First-principles data

Compound & System & Theory & Remark & Result \\
\hline
GaN(0001), with three Cl for every four top Ga atoms & recoil ejection of Cl from the surface, kick along the outward normal to the Cl atom, which has 2 Cl-Ga bonds to the surface and lies 0.24 Å below the highest atom, 1.05 nm² cell at 0 K, one trajectory after a recoil of 4.682 eV & r2SCAN molecular dynamics & the fragment may still share charge with the slab where its flight was stopped & force pulling the Cl back (at 10.36 fs) 2.12 eV/Å; force pulling the Cl back (at 22.76 fs) 1.91 eV/Å; force pulling the Cl back (at 37.51 fs) 1.38 eV/Å; force pulling the Cl back (at 54.27 fs) 0.94 eV/Å; force pulling the Cl back (at 71.11 fs) 0.54 eV/Å; force pulling the Cl back (at 93.56 fs) 0.26 eV/Å \\
Cl/Ge(100) at a coverage of 4.7 nm⁻² (substrate initially bare with p(2×2) buckled dimers) & recoil ejection of Cl from the surface, single trajectory, topmost Cl bonded to 1 surface Ge atom and given 4.054 eV of kinetic energy along the outward normal, 1.28 nm² supercell, T = 0 K & r2SCAN molecular dynamics & - & force pulling the Cl back (at 13.15 fs) 2.38 eV/Å; force pulling the Cl back (at 25.11 fs) 2.03 eV/Å; force pulling the Cl back (at 43.21 fs) 1.45 eV/Å; force pulling the Cl back (at 67.1 fs) 0.64 eV/Å; force pulling the Cl back (at 93.89 fs) 0.28 eV/Å \\